Relaxed structures from a DFT study of interstitial H near the interface of pseudomorphic Al0.5Ga0.5N on GaN(0001)

They can include metastable forms and reference structures, such as a clean host or a free molecule. Learned potentials proposed many of the starting structures, and made any amorphous part.

A periodic cell (Al40Ga120HN160, net moment 1 μB), relaxed in HSE06:
321
Lattice="12.7344 0 0 0 11.0283 0 0 0 25.6158" pbc="T T T"
N 0.002 1.84 0.72
N 3.182 1.838 0.676
N 6.37 1.841 0.721
N 9.549 1.838 0.677
N 1.59 4.594 0.676
N 4.778 4.597 0.721
N 7.957 4.595 0.677
N 11.145 4.597 0.721
N 3.186 7.354 0.721
N 6.366 7.352 0.676
N 9.553 7.354 0.721
N 12.732 7.352 0.676
N 1.594 10.112 0.721
N 4.774 10.109 0.676
N 7.961 10.112 0.721
N 11.14 10.109 0.676
Ga 1.597 0.923 1.342
Ga 4.771 0.918 1.329
Ga 7.964 0.923 1.343
Ga 11.138 0.918 1.329
Ga 0.005 3.68 1.342
Ga 3.179 3.674 1.329
Ga 6.373 3.68 1.343
Ga 9.546 3.674 1.33
Ga 1.587 6.431 1.328
Ga 4.781 6.437 1.342
Ga 7.954 6.431 1.33
Ga 11.147 6.437 1.342
Ga 3.189 9.194 1.341
Ga 6.363 9.188 1.329
Ga 9.556 9.194 1.342
Ga 12.729 9.188 1.328
N 1.594 0.922 3.297
N 4.774 0.92 3.289
N 7.961 0.921 3.299
N 11.14 0.92 3.289
N 0.001 3.677 3.297
N 3.183 3.675 3.289
N 6.369 3.679 3.299
N 9.549 3.676 3.291
N 1.59 6.432 3.289
N 4.778 6.435 3.297
N 7.957 6.433 3.291
N 11.144 6.435 3.297
N 3.186 9.193 3.297
N 6.367 9.19 3.289
N 9.552 9.192 3.297
N 12.732 9.191 3.288
Ga -0.001 1.838 3.926
Ga 3.185 1.839 3.929
Ga 6.367 1.839 3.926
Ga 9.552 1.84 3.93
Ga 1.593 4.594 3.926
Ga 4.775 4.596 3.926
Ga 7.96 4.597 3.93
Ga 11.142 4.596 3.926
Ga 0.001 7.353 3.926
Ga 3.184 7.352 3.922
Ga 6.368 7.354 3.93
Ga 9.55 7.353 3.926
Ga 1.591 10.11 3.922
Ga 4.779 10.112 3.925
Ga 7.958 10.11 3.926
Ga 11.142 10.112 3.926
N 0 1.837 5.886
N 3.184 1.838 5.888
N 6.367 1.84 5.886
N 9.551 1.84 5.888
N 1.592 4.59 5.882
N 4.775 4.596 5.887
N 7.959 4.597 5.888
N 11.143 4.596 5.886
N 0 7.353 5.883
N 3.184 7.352 5.881
N 6.367 7.353 5.888
N 9.551 7.353 5.886
N 1.591 10.11 5.881
N 4.78 10.113 5.881
N 7.959 10.111 5.886
N 11.139 10.113 5.881
Ga 1.591 0.918 6.52
Ga 4.777 0.92 6.52
Ga 7.959 0.92 6.52
Ga 11.142 0.92 6.52
Ga -0.001 3.675 6.52
Ga 3.184 3.676 6.52
Ga 6.367 3.678 6.521
Ga 9.551 3.678 6.521
Ga 1.592 6.429 6.508
Ga 4.774 6.434 6.52
Ga 7.959 6.435 6.521
Ga 11.143 6.434 6.52
Ga 3.187 9.193 6.508
Ga 6.368 9.192 6.52
Ga 9.55 9.191 6.519
Ga 12.731 9.193 6.508
N 1.591 0.916 8.482
N 4.778 0.923 8.478
N 7.958 0.921 8.481
N 11.139 0.923 8.478
N 3.185 3.672 8.479
N 6.367 3.679 8.482
N 9.55 3.679 8.479
N 12.732 3.672 8.481
N 1.592 6.412 8.459
N 4.773 6.435 8.482
N 7.959 6.435 8.479
N 11.144 6.435 8.482
N 3.202 9.201 8.461
N 6.37 9.191 8.478
N 9.547 9.191 8.48
N 12.716 9.201 8.459
Ga 3.185 1.836 9.112
Ga 6.367 1.84 9.114
Ga 9.55 1.842 9.112
Ga 12.732 1.835 9.115
Ga 1.593 4.588 9.109
Ga 4.773 4.596 9.115
Ga 7.96 4.598 9.113
Ga 11.142 4.596 9.114
Ga 0.007 7.357 9.106
Ga 3.175 7.356 9.108
Ga 6.367 7.354 9.112
Ga 9.55 7.353 9.114
Ga 1.591 10.101 9.109
Ga 4.783 10.114 9.109
Ga 7.958 10.11 9.115
Ga 11.137 10.114 9.109
H 1.591 8.271 10.018
N 3.188 1.844 11.071
N 6.365 1.836 11.076
N 9.552 1.839 11.07
N 12.729 1.841 11.076
N 1.594 4.596 11.069
N 4.776 4.592 11.076
N 7.961 4.596 11.071
N 11.136 4.592 11.076
N 3.197 7.342 11.094
N 12.72 7.345 11.088
N 6.372 7.354 11.07
N 9.545 7.352 11.076
N 1.589 10.128 11.094
N 4.778 10.112 11.069
N 7.956 10.108 11.076
N 11.143 10.112 11.069
Ga 1.593 0.938 11.711
Ga 4.773 0.919 11.714
Ga 7.96 0.919 11.702
Ga 11.139 0.919 11.713
Ga -0.001 3.68 11.703
Ga 3.183 3.678 11.714
Ga 6.37 3.675 11.703
Ga 9.546 3.672 11.714
Ga 1.589 6.427 11.721
Ga 4.792 6.427 11.711
Ga 7.956 6.432 11.714
Ga 11.129 6.427 11.71
Ga 3.19 9.195 11.71
Ga 6.365 9.189 11.714
Ga 9.552 9.192 11.703
Ga 12.726 9.193 11.721
N 1.622 0.942 13.664
N 4.745 0.902 13.682
N 7.99 0.937 13.658
N 11.112 0.902 13.682
N 0.03 3.696 13.659
N 3.154 3.66 13.682
N 6.398 3.694 13.658
N 9.52 3.658 13.682
N 1.562 6.416 13.686
N 4.81 6.45 13.664
N 7.929 6.416 13.682
N 11.169 6.45 13.664
N 3.215 9.21 13.663
N 6.337 9.173 13.682
N 9.581 9.209 13.658
N 12.703 9.174 13.686
Ga 0.001 1.842 14.279
Al 3.184 1.84 14.266
Ga 6.37 1.84 14.276
Al 9.549 1.838 14.263
Al 1.591 4.594 14.265
Ga 4.779 4.596 14.279
Al 7.958 4.595 14.264
Ga 11.144 4.596 14.279
Ga 3.188 7.354 14.277
Al 6.368 7.353 14.266
Ga 9.551 7.355 14.279
Al 12.732 7.352 14.264
Ga 1.594 10.114 14.277
Al 4.776 10.11 14.265
Ga 7.962 10.111 14.276
Al 11.14 10.11 14.265
N 3.152 1.821 16.161
N 9.518 1.82 16.16
N 0.028 1.856 16.236
N 6.396 1.856 16.235
N 1.56 4.577 16.161
N 4.805 4.612 16.236
N 7.927 4.577 16.16
N 11.171 4.612 16.236
N 6.336 7.335 16.161
N 12.702 7.334 16.16
N 3.213 7.37 16.235
N 9.579 7.37 16.236
N 1.621 10.127 16.235
N 4.744 10.092 16.161
N 7.988 10.127 16.235
N 11.11 10.092 16.161
Al 1.597 0.923 16.799
Ga 4.767 0.915 16.804
Al 7.965 0.923 16.799
Ga 11.133 0.915 16.804
Al 0.005 3.68 16.8
Ga 3.175 3.672 16.805
Al 6.373 3.68 16.799
Ga 9.541 3.671 16.804
Ga 1.583 6.429 16.803
Al 4.781 6.437 16.799
Ga 7.95 6.428 16.804
Al 11.148 6.437 16.799
Al 3.189 9.194 16.799
Ga 6.359 9.186 16.804
Al 9.556 9.194 16.8
Ga 12.725 9.186 16.803
N 1.626 0.94 18.693
N 7.993 0.94 18.693
N 0.034 3.697 18.694
N 6.402 3.697 18.694
N 4.81 6.454 18.693
N 11.177 6.454 18.693
N 3.218 9.211 18.693
N 9.585 9.211 18.694
N 4.744 0.902 18.763
N 11.111 0.902 18.763
N 3.152 3.659 18.763
N 9.519 3.659 18.762
N 1.561 6.416 18.762
N 7.928 6.416 18.763
N 6.336 9.173 18.763
N 12.703 9.173 18.762
Ga 0.009 1.844 19.332
Al 3.178 1.836 19.331
Ga 6.376 1.844 19.332
Al 9.545 1.836 19.331
Al 1.587 4.593 19.331
Ga 4.784 4.601 19.332
Al 7.954 4.593 19.331
Ga 11.151 4.601 19.332
Al 6.362 7.35 19.331
Al 12.729 7.35 19.331
Ga 3.192 7.358 19.331
Ga 9.559 7.358 19.332
Ga 1.601 10.115 19.331
Al 4.77 10.107 19.331
Ga 7.968 10.115 19.332
Al 11.137 10.107 19.331
N 3.149 1.819 21.223
N 9.516 1.819 21.223
N 1.557 4.576 21.223
N 7.925 4.576 21.223
N 6.333 7.333 21.223
N 12.7 7.333 21.223
N 4.741 10.09 21.223
N 11.108 10.09 21.223
N 0.031 1.857 21.292
N 6.398 1.857 21.293
N 4.806 4.614 21.293
N 11.173 4.614 21.293
N 3.215 7.371 21.292
N 9.582 7.371 21.293
N 1.623 10.128 21.292
N 7.99 10.128 21.293
Al 1.597 0.923 21.862
Ga 4.766 0.914 21.86
Al 7.965 0.923 21.862
Ga 11.133 0.914 21.86
Al 0.006 3.68 21.862
Ga 3.174 3.671 21.86
Al 6.373 3.68 21.862
Ga 9.541 3.671 21.86
Ga 1.582 6.428 21.86
Al 4.781 6.437 21.862
Ga 7.949 6.428 21.86
Al 11.148 6.437 21.862
Al 3.189 9.194 21.862
Ga 6.358 9.185 21.86
Al 9.556 9.194 21.862
Ga 12.725 9.185 21.86
N 1.628 0.941 23.756
N 4.742 0.901 23.819
N 7.995 0.941 23.757
N 11.109 0.901 23.819
N 0.036 3.698 23.756
N 3.15 3.658 23.818
N 6.403 3.698 23.757
N 9.517 3.658 23.819
N 1.558 6.415 23.819
N 7.926 6.415 23.819
N 4.811 6.455 23.756
N 11.178 6.455 23.756
N 3.219 9.212 23.756
N 6.334 9.172 23.819
N 9.586 9.212 23.756
N 12.701 9.172 23.819
Ga 0.006 1.842 24.384
Al 3.181 1.837 24.393
Ga 6.373 1.843 24.385
Al 9.548 1.837 24.394
Al 1.589 4.594 24.393
Ga 4.782 4.599 24.385
Al 7.956 4.594 24.394
Ga 11.148 4.599 24.385
Ga 3.19 7.356 24.385
Al 6.364 7.351 24.393
Ga 9.557 7.356 24.385
Al 12.731 7.351 24.393
Ga 1.598 10.114 24.384
Al 4.773 10.108 24.393
Ga 7.965 10.114 24.385
Al 11.139 10.108 24.393

A periodic cell (Al80Ga240HN320, charge +1), relaxed in HSE06:
641
Lattice="12.7344 11.0283 0 -12.7344 11.0283 0 0 0 25.6158" pbc="T T T"
N 0.001 1.837 0.723
N -4.778 4.595 0.679
N -1.593 4.595 0.722
N 1.588 4.596 0.685
N 4.778 4.598 0.73
N -0.002 7.35 0.685
N 6.364 7.35 0.685
N -6.371 7.352 0.679
N -3.185 7.355 0.723
N 3.185 7.354 0.735
N -11.141 10.109 0.724
N -7.962 10.107 0.679
N -4.775 10.11 0.724
N -1.598 10.11 0.678
N 1.595 10.112 0.73
N 4.771 10.11 0.685
N 7.963 10.113 0.722
N 11.141 10.108 0.679
N -9.553 12.862 0.678
N -6.366 12.865 0.723
N -3.187 12.866 0.679
N -0.001 12.87 0.723
N 3.181 12.869 0.677
N 6.37 12.87 0.723
N 9.549 12.866 0.68
N -4.776 15.621 0.677
N -1.59 15.626 0.724
N 1.589 15.624 0.679
N 4.777 15.626 0.724
N -3.18 18.383 0.723
N -0.002 18.38 0.679
N 3.185 18.382 0.724
Ga -3.192 3.673 1.33
Ga -0.001 3.675 1.338
Ga 3.178 3.667 1.321
Ga -4.783 6.431 1.33
Ga -1.594 6.434 1.338
Ga 1.586 6.431 1.334
Ga 4.78 6.436 1.347
Ga -9.547 9.193 1.344
Ga -6.374 9.187 1.33
Ga -3.182 9.194 1.343
Ga -0.011 9.191 1.321
Ga 3.188 9.194 1.347
Ga 6.367 9.191 1.321
Ga 9.557 9.194 1.342
Ga -11.139 11.948 1.343
Ga -7.964 11.942 1.329
Ga -4.771 11.949 1.343
Ga -1.598 11.947 1.329
Ga 11.136 11.943 1.329
Ga 1.596 11.958 1.337
Ga 4.77 11.952 1.324
Ga 7.964 11.952 1.342
Ga -6.358 14.704 1.337
Ga -3.187 14.701 1.33
Ga 0.005 14.71 1.343
Ga 3.178 14.706 1.33
Ga 6.371 14.71 1.343
Ga -4.775 17.456 1.324
Ga -1.585 17.465 1.343
Ga 1.587 17.46 1.331
Ga 4.779 17.466 1.344
Ga -0.005 20.215 1.33
N -3.188 3.675 3.293
N -0.006 3.673 3.295
N 3.181 3.667 3.283
N -4.78 6.433 3.292
N -1.598 6.431 3.295
N 1.591 6.433 3.313
N 4.775 6.435 3.321
N -9.55 9.191 3.301
N -6.37 9.189 3.293
N -3.184 9.191 3.3
N -0.01 9.194 3.283
N 3.185 9.191 3.321
N 6.372 9.194 3.282
N 9.554 9.191 3.3
N -11.143 11.946 3.3
N -7.96 11.944 3.292
N -4.772 11.947 3.3
N -1.595 11.949 3.292
N 11.138 11.945 3.292
N 1.592 11.958 3.294
N 4.774 11.956 3.286
N 7.96 11.951 3.3
N -6.359 14.7 3.294
N -3.184 14.703 3.293
N 0.001 14.709 3.3
N 3.181 14.707 3.293
N 6.368 14.709 3.3
N -4.77 17.457 3.286
N -1.588 17.463 3.3
N 1.59 17.462 3.293
N 4.776 17.464 3.301
N -0.002 20.217 3.293
Ga -0.004 1.832 3.925
Ga -4.776 4.598 3.93
Ga -1.597 4.593 3.924
Ga 1.589 4.576 3.907
Ga 4.777 4.574 3.902
Ga -6.369 7.353 3.931
Ga -3.191 7.352 3.925
Ga -0.018 7.36 3.907
Ga 3.182 7.352 3.932
Ga 6.387 7.36 3.905
Ga -11.144 10.106 3.927
Ga -7.959 10.107 3.931
Ga -4.779 10.108 3.927
Ga -1.599 10.114 3.927
Ga 1.574 10.123 3.902
Ga 4.792 10.124 3.905
Ga 7.965 10.114 3.924
Ga 11.145 10.109 3.93
Ga -9.551 12.858 3.928
Ga -6.367 12.86 3.924
Ga -3.184 12.868 3.93
Ga -0.005 12.872 3.924
Ga 3.184 12.873 3.927
Ga 6.369 12.872 3.924
Ga 9.552 12.868 3.93
Ga -4.771 15.622 3.927
Ga -1.592 15.625 3.927
Ga 1.592 15.627 3.93
Ga 4.774 15.626 3.927
Ga -3.179 18.381 3.924
Ga 0.002 18.382 3.931
Ga 3.182 18.38 3.928
N -0.003 1.831 5.887
N -4.775 4.598 5.89
N -1.593 4.595 5.888
N 1.586 4.565 5.866
N 4.78 4.563 5.863
N -6.37 7.353 5.89
N -3.192 7.354 5.887
N -0.03 7.363 5.866
N 6.398 7.364 5.864
N -11.143 10.108 5.888
N -7.96 10.108 5.89
N -4.778 10.107 5.888
N -1.597 10.112 5.888
N 1.566 10.131 5.863
N 4.8 10.132 5.864
N 7.963 10.112 5.886
N 11.143 10.108 5.89
N -9.551 12.862 5.888
N -6.366 12.858 5.886
N -3.186 12.867 5.89
N -0.007 12.873 5.886
N 3.183 12.868 5.889
N 6.372 12.874 5.886
N 9.552 12.868 5.89
N -4.776 15.624 5.889
N -1.594 15.626 5.888
N 1.591 15.625 5.89
N 4.774 15.624 5.888
N -3.177 18.382 5.886
N 0.002 18.381 5.89
N 3.182 18.38 5.888
N 3.184 7.353 5.981
Ga 1.507 6.385 6.433
Ga 4.861 6.383 6.428
Ga 3.183 9.291 6.429
Ga -3.187 3.676 6.522
Ga -0.013 3.659 6.521
Ga 3.183 3.664 6.516
Ga -4.782 6.435 6.523
Ga -1.614 6.431 6.521
Ga -9.552 9.188 6.523
Ga -6.369 9.19 6.523
Ga -3.189 9.191 6.522
Ga -0.011 9.197 6.516
Ga 6.377 9.197 6.515
Ga 9.554 9.191 6.521
Ga -11.145 11.942 6.522
Ga -7.959 11.942 6.522
Ga -4.774 11.942 6.522
Ga 11.14 11.943 6.523
Ga -1.595 11.951 6.522
Ga 1.582 11.968 6.52
Ga 4.784 11.969 6.52
Ga 7.961 11.951 6.521
Ga -6.356 14.687 6.52
Ga -3.181 14.704 6.522
Ga -0.003 14.711 6.522
Ga 3.183 14.71 6.522
Ga 6.367 14.711 6.522
Ga -4.754 17.46 6.521
Ga -1.587 17.462 6.522
Ga 1.593 17.463 6.523
Ga 4.773 17.463 6.523
Ga 0.001 20.218 6.523
N 1.56 6.416 8.425
N 4.813 6.412 8.422
Ga 3.19 7.356 8.373
N 3.183 9.234 8.423
N -3.184 3.677 8.481
N 0.001 3.678 8.483
N 3.183 3.681 8.476
N -4.776 6.434 8.481
N -1.59 6.435 8.483
N -9.552 9.191 8.483
N -6.368 9.191 8.481
N -3.184 9.19 8.483
N 0.003 9.188 8.476
N 6.363 9.189 8.475
N 9.548 9.19 8.482
N -11.144 11.949 8.483
N -7.96 11.949 8.48
N -4.776 11.947 8.483
N -1.592 11.947 8.48
N 1.59 11.946 8.482
N 4.775 11.946 8.479
N 7.957 11.947 8.482
N 11.141 11.948 8.481
N -6.37 14.705 8.482
N -3.185 14.705 8.48
N -0.002 14.705 8.483
N 3.183 14.704 8.48
N 6.366 14.705 8.483
N -4.777 17.463 8.479
N -1.593 17.462 8.483
N 1.591 17.462 8.481
N 4.774 17.461 8.483
N -0.001 20.219 8.481
Ga -0.003 1.835 9.118
Ga -4.776 4.597 9.116
Ga -1.596 4.594 9.118
Ga 1.594 4.588 9.117
Ga 4.772 4.584 9.117
Ga -6.369 7.353 9.115
Ga -3.189 7.352 9.118
Ga -0.006 7.359 9.117
Ga 6.376 7.359 9.114
Ga -11.145 10.108 9.118
Ga -7.96 10.109 9.115
Ga -4.779 10.108 9.118
Ga -1.595 10.112 9.115
Ga 1.58 10.113 9.117
Ga 4.785 10.115 9.115
Ga 7.96 10.111 9.117
Ga 11.143 10.11 9.115
Ga -9.551 12.863 9.115
Ga -6.369 12.862 9.118
Ga -3.184 12.867 9.115
Ga -0.005 12.869 9.117
Ga 3.183 12.87 9.115
Ga 6.367 12.869 9.118
Ga 9.551 12.867 9.115
Ga -4.774 15.623 9.115
Ga -1.594 15.624 9.118
Ga 1.592 15.625 9.115
Ga 4.773 15.624 9.118
Ga -3.182 18.381 9.118
Ga 0.001 18.382 9.115
Ga 3.181 18.38 9.118
H 3.12 7.325 10.33
N -0.004 1.835 11.077
N -4.774 4.596 11.072
N -1.595 4.594 11.078
N 1.591 4.602 11.073
N 4.77 4.599 11.075
N 0.005 7.349 11.073
N -6.367 7.354 11.072
N -3.188 7.351 11.077
N 6.362 7.351 11.07
N -11.147 10.109 11.077
N -7.959 10.112 11.072
N -4.779 10.108 11.077
N -1.587 10.108 11.072
N 1.592 10.104 11.076
N 4.77 10.107 11.07
N 7.95 10.105 11.077
N 11.142 10.11 11.072
N -9.551 12.873 11.072
N -6.372 12.864 11.077
N -3.183 12.867 11.072
N -0.005 12.865 11.077
N 3.184 12.866 11.072
N 6.364 12.864 11.077
N 9.551 12.867 11.072
N -4.776 15.625 11.072
N -1.597 15.622 11.077
N 1.592 15.624 11.072
N 4.771 15.621 11.077
N -3.188 18.38 11.077
N 0 18.382 11.072
N 3.179 18.379 11.077
N 3.171 7.347 11.333
Ga -3.189 3.674 11.718
Ga -0.006 3.669 11.709
Ga 3.179 3.674 11.725
Ga -4.782 6.432 11.717
Ga -1.602 6.433 11.709
Ga -9.551 9.191 11.706
Ga -6.372 9.189 11.717
Ga -3.184 9.192 11.707
Ga -0.005 9.188 11.725
Ga 6.363 9.189 11.724
Ga 9.551 9.192 11.707
Ga -11.142 11.947 11.707
Ga -7.964 11.945 11.717
Ga -4.775 11.947 11.706
Ga -1.596 11.946 11.718
Ga 7.959 11.948 11.707
Ga 11.137 11.944 11.717
Ga 1.588 11.956 11.707
Ga 4.774 11.953 11.719
Ga -6.363 14.699 11.707
Ga -3.186 14.702 11.717
Ga 0 14.707 11.706
Ga 3.18 14.705 11.717
Ga 6.367 14.707 11.706
Ga -4.772 17.459 11.719
Ga -1.59 17.463 11.706
Ga 1.588 17.46 11.716
Ga 4.775 17.463 11.706
Ga -0.004 20.217 11.717
Ga 1.526 6.396 11.793
Ga 4.827 6.403 11.766
Ga 3.183 9.253 11.768
N -3.215 3.659 13.684
N 0.03 3.693 13.662
N 3.151 3.661 13.689
N -4.807 6.416 13.683
N 1.547 6.408 13.73
N 4.813 6.446 13.698
N -1.563 6.452 13.662
N -9.522 9.208 13.659
N -6.399 9.173 13.683
N -3.154 9.208 13.66
N -0.03 9.171 13.689
N 3.212 9.219 13.699
N 6.333 9.171 13.688
N 9.579 9.208 13.659
N -7.991 11.931 13.683
N -1.623 11.929 13.683
N 4.744 11.929 13.684
N 11.111 11.93 13.683
N -11.113 11.966 13.66
N -4.746 11.965 13.659
N 1.62 11.964 13.66
N 7.988 11.964 13.66
N -6.34 14.722 13.66
N -3.217 14.687 13.683
N 0.029 14.722 13.659
N 3.152 14.686 13.683
N 6.397 14.722 13.659
N -4.808 17.445 13.684
N 1.56 17.444 13.682
N -1.563 17.479 13.659
N 4.804 17.479 13.659
N -0.032 20.201 13.683
Ga 0 1.837 14.282
Al -4.778 4.595 14.267
Ga -1.592 4.596 14.284
Al 1.586 4.583 14.291
Ga 4.778 4.586 14.301
Al -6.371 7.352 14.266
Ga -3.186 7.354 14.282
Al -0.014 7.354 14.291
Ga 3.184 7.354 14.305
Al 6.373 7.354 14.288
Ga -11.142 10.11 14.28
Al -7.962 10.108 14.266
Ga -4.775 10.111 14.28
Al -1.597 10.11 14.27
Ga 1.584 10.118 14.302
Al 4.779 10.115 14.288
Ga 7.962 10.112 14.283
Al 11.14 10.108 14.267
Al -9.554 12.863 14.27
Ga -6.366 12.866 14.282
Al -3.187 12.866 14.267
Ga -0.001 12.87 14.282
Al 3.181 12.866 14.269
Ga 6.37 12.87 14.282
Al 9.548 12.866 14.267
Al -4.778 15.622 14.269
Ga -1.591 15.625 14.28
Al 1.589 15.623 14.266
Ga 4.776 15.625 14.28
Ga -3.18 18.382 14.282
Al -0.002 18.38 14.266
Ga 3.184 18.382 14.279
N 0.027 1.854 16.239
N -4.809 4.577 16.162
N -1.564 4.612 16.24
N 1.558 4.572 16.179
N -6.401 7.334 16.161
N -0.038 7.336 16.179
N 6.336 7.336 16.176
N -3.157 7.369 16.239
N -11.115 10.126 16.236
N -7.993 10.091 16.161
N -4.748 10.126 16.237
N -1.626 10.091 16.164
N 4.745 10.092 16.177
N 7.987 10.126 16.239
N 11.108 10.09 16.162
N -9.584 12.848 16.164
N -3.217 12.848 16.162
N 3.15 12.847 16.164
N 9.517 12.848 16.162
N -6.34 12.883 16.238
N 0.027 12.883 16.238
N 6.395 12.883 16.238
N -4.81 15.605 16.164
N -1.565 15.64 16.237
N 1.558 15.605 16.161
N 4.803 15.64 16.236
N -3.156 18.397 16.238
N -0.034 18.362 16.161
N 3.211 18.397 16.236
N 4.803 4.609 16.251
N 3.211 7.369 16.253
N 1.616 10.128 16.252
Ga -3.195 3.671 16.808
Al 0.001 3.676 16.811
Ga 3.173 3.666 16.82
Ga -4.788 6.428 16.807
Al -1.592 6.435 16.811
Ga 1.578 6.426 16.819
Al 4.782 6.436 16.814
Al -9.547 9.193 16.802
Ga -6.378 9.185 16.806
Al -3.181 9.194 16.805
Ga -0.015 9.188 16.82
Al 3.188 9.196 16.814
Ga 6.361 9.187 16.819
Al 9.556 9.193 16.804
Al -11.139 11.949 16.804
Ga -7.969 11.941 16.808
Ga -1.603 11.943 16.809
Ga 4.766 11.946 16.814
Ga 11.131 11.941 16.808
Al -4.771 11.95 16.803
Al 1.595 11.954 16.81
Al 7.963 11.951 16.804
Al -6.361 14.705 16.81
Ga -3.194 14.699 16.808
Al 0.004 14.709 16.803
Ga 3.173 14.7 16.807
Al 6.371 14.709 16.803
Ga -4.782 17.455 16.814
Al -1.587 17.465 16.802
Ga 1.582 17.457 16.806
Al 4.779 17.465 16.801
Ga -0.01 20.213 16.806
N 0.031 3.695 18.703
N -1.56 6.452 18.703
N 4.809 6.453 18.705
N -9.518 9.21 18.695
N -3.151 9.21 18.698
N 3.216 9.211 18.705
N 9.584 9.21 18.697
N -11.11 11.967 18.698
N -4.742 11.967 18.696
N 1.625 11.969 18.702
N 7.992 11.967 18.698
N -6.333 14.724 18.701
N 0.033 14.725 18.696
N 6.4 14.725 18.696
N -1.559 17.482 18.696
N 4.808 17.482 18.695
N -3.217 3.658 18.766
N 3.151 3.657 18.774
N -4.809 6.415 18.765
N 1.558 6.415 18.774
N -6.4 9.172 18.764
N -0.034 9.173 18.774
N 6.335 9.173 18.774
N -7.992 11.929 18.766
N -1.625 11.93 18.767
N 4.743 11.931 18.77
N 11.11 11.929 18.766
N -3.216 14.687 18.766
N 3.151 14.687 18.765
N -4.807 17.443 18.77
N 1.559 17.444 18.764
N -0.033 20.2 18.764
Ga 0.007 1.841 19.338
Al -4.783 4.593 19.334
Ga -1.586 4.599 19.34
Al 1.584 4.591 19.341
Ga 4.784 4.599 19.342
Al -6.375 7.349 19.334
Al -0.008 7.349 19.341
Al 6.362 7.349 19.341
Ga -3.178 7.358 19.338
Ga 3.191 7.357 19.343
Ga -11.135 10.113 19.335
Al -7.966 10.106 19.334
Ga -4.769 10.114 19.335
Al -1.6 10.107 19.338
Ga 1.599 10.116 19.342
Al 4.769 10.108 19.34
Ga 7.968 10.115 19.339
Al 11.136 10.106 19.334
Al -9.558 12.861 19.338
Ga -6.36 12.87 19.337
Al -3.191 12.864 19.335
Ga 0.006 12.873 19.337
Al 3.177 12.865 19.338
Ga 6.375 12.873 19.337
Al 9.544 12.863 19.335
Al -4.781 15.62 19.338
Ga -1.584 15.629 19.335
Al 1.585 15.621 19.334
Ga 4.783 15.629 19.334
Ga -3.175 18.386 19.337
Al -0.006 18.378 19.333
Ga 3.191 18.386 19.334
N -4.812 4.576 21.226
N 1.556 4.575 21.233
N -6.403 7.332 21.226
N -0.036 7.332 21.233
N 6.332 7.332 21.232
N -7.995 10.089 21.226
N -1.628 10.09 21.23
N 4.74 10.09 21.232
N 11.107 10.089 21.226
N -9.587 12.846 21.23
N -3.22 12.847 21.227
N 3.148 12.847 21.23
N 9.515 12.847 21.227
N -4.811 15.603 21.23
N 1.556 15.604 21.226
N -0.036 18.361 21.226
N 0.029 1.855 21.298
N -1.563 4.613 21.3
N 4.805 4.613 21.302
N -3.155 7.37 21.298
N 3.213 7.37 21.303
N -11.113 10.127 21.295
N -4.746 10.127 21.296
N 1.621 10.128 21.302
N 7.989 10.127 21.299
N -6.338 12.884 21.298
N 0.029 12.885 21.297
N 6.397 12.885 21.298
N -1.562 15.642 21.295
N 4.805 15.642 21.295
N -3.154 18.398 21.297
N 3.213 18.398 21.294
Ga -3.196 3.67 21.864
Al 0.004 3.679 21.867
Ga 3.173 3.67 21.867
Ga -4.788 6.428 21.863
Al -1.589 6.437 21.867
Ga 1.581 6.428 21.868
Al 4.78 6.436 21.87
Al -9.546 9.193 21.864
Ga -6.379 9.184 21.863
Al -3.181 9.194 21.866
Ga -0.012 9.185 21.867
Al 3.188 9.194 21.87
Ga 6.357 9.185 21.867
Al 9.556 9.194 21.865
Al -11.138 11.949 21.866
Ga -7.969 11.94 21.864
Ga -1.603 11.943 21.864
Ga 4.765 11.943 21.865
Ga 11.131 11.941 21.863
Al -4.771 11.95 21.865
Al 1.596 11.952 21.867
Al 7.964 11.952 21.865
Al -6.362 14.707 21.867
Ga -3.193 14.699 21.863
Al 0.005 14.709 21.865
Ga 3.173 14.701 21.863
Al 6.371 14.709 21.865
Ga -4.785 17.456 21.865
Al -1.586 17.465 21.864
Ga 1.581 17.457 21.862
Al 4.779 17.465 21.864
Ga -0.01 20.213 21.863
N -3.219 3.657 23.822
N 0.035 3.696 23.763
N 3.149 3.657 23.828
N -4.811 6.414 23.822
N 1.558 6.415 23.828
N -1.558 6.454 23.763
N 4.809 6.454 23.766
N -9.516 9.211 23.759
N -6.402 9.171 23.822
N -3.15 9.211 23.76
N -0.034 9.171 23.828
N 3.218 9.21 23.766
N 6.333 9.171 23.827
N 9.586 9.211 23.76
N -7.993 11.927 23.822
N -1.627 11.929 23.822
N 4.741 11.929 23.825
N 11.108 11.928 23.822
N -11.108 11.967 23.76
N -4.741 11.968 23.76
N 1.626 11.969 23.763
N 7.994 11.969 23.76
N -6.333 14.725 23.763
N -3.217 14.685 23.822
N 0.035 14.726 23.76
N 3.149 14.687 23.822
N 6.401 14.726 23.76
N -4.809 17.443 23.825
N 1.558 17.443 23.821
N -1.556 17.482 23.759
N 4.81 17.483 23.759
N -0.034 20.199 23.822
Ga 0.005 1.839 24.386
Al -4.78 4.594 24.395
Ga -1.589 4.598 24.385
Al 1.587 4.593 24.398
Ga 4.781 4.598 24.389
Al -6.372 7.351 24.395
Ga -3.181 7.356 24.386
Al -0.005 7.35 24.398
Ga 3.188 7.356 24.391
Al 6.364 7.35 24.398
Ga -11.138 10.111 24.387
Al -7.963 10.106 24.395
Ga -4.772 10.113 24.387
Al -1.598 10.109 24.394
Ga 1.597 10.114 24.389
Al 4.771 10.109 24.398
Ga 7.966 10.114 24.385
Al 11.14 10.107 24.395
Al -9.555 12.862 24.394
Ga -6.362 12.868 24.386
Al -3.188 12.865 24.395
Ga 0.003 12.872 24.386
Al 3.179 12.868 24.394
Ga 6.373 12.872 24.386
Al 9.547 12.865 24.395
Al -4.778 15.621 24.394
Ga -1.587 15.628 24.386
Al 1.588 15.623 24.395
Ga 4.78 15.628 24.387
Ga -3.177 18.385 24.385
Al -0.003 18.379 24.395
Ga 3.188 18.384 24.387
